Calculated properties

r2SCAN+rVV10 predicts that the band of the skeletal bend at C bonded to O and W (mixed with the skeletal bend at W bonded to four C and four Ru; the lower in wavenumber of 2 such; 2 modes per cell) at the reacting site after the step W(CO)5* → W(CO)4* + CO* (earlier: W(CO)6 dissociates at its bond to CO) on pristine Ru(0001) (cell area 1.0 nm²) (remark: such values missed their lab check in r2SCAN+rVV10; the product may have lower forms) has a min. harmonic freq. in the band of 367 1/cm and a highest harmonic frequency in the band of 394 1/cm. r2SCAN+rVV10 predicts that the band of the Si-Cl stretch of Cl bonded to Si (2 modes per cell) at the reacting site after the step SiH2Cl2(g) → SiH2Cl* + Cl* (at the two atoms of one dimer (bare Si and bare Si)) on Si (001) (2×1 phase, H-capped elsewhere) (cell area 2.4 nm²) (remark: the product may have lower forms) has a min. harmonic freq. in the band of 526 1/cm and a highest harmonic frequency in the band of 542 1/cm. r2SCAN+rVV10 gives the band of the antisymmetric deformation of CH3 bonded to N (4 modes per cell) at the reacting site after the step SiMe3(NMe2) → SiMe3* + NMe2* on bare (0001) facet of β-phase Si3N4 (cell area 1.5 nm²) (remark: such values missed their lab check in r2SCAN+rVV10; the product may have lower forms) a min. harmonic freq. in the band of 1456 1/cm, a highest harmonic frequency in the band of 1512 1/cm, a harmonic infrared absorption frequency for surface-normal polarisation of 1498 1/cm and a harmonic vibrational wavenumber for polarisation in the surface plane of 1490 1/cm. r2SCAN+rVV10 gives the band of the rock of CH3 bonded to Si (the highest in wavenumber of 3 such; 3 modes per cell) at the reacting site before the step O-SiMe3* + AlCl3 → O-AlCl2* + SiMe3Cl (earlier: SiMe3(NMe2) binds at O-H and loses NMe2 as HNMe2) on alpha-cristobalite SiO2 (101) surface carrying 4.9 × 10¹⁴ single silanols/cm² (cell area 1.6 nm²) (remark: such values missed their lab check in r2SCAN+rVV10) a min. harmonic freq. in the band of 852 1/cm, a highest harmonic frequency in the band of 874 1/cm, a harmonic infrared absorption frequency for surface-normal polarisation of 874 1/cm and a harmonic vibrational wavenumber for polarisation in the surface plane of 856 1/cm.